a slab of Si(111) (surface site fractions ⅔ As and ⅓ H, lattice strain +1.4%) was studied in hybrid DFT (HSE06), where its surface ionization potential equals 5.39 eV and its EA equals 4.36 eV.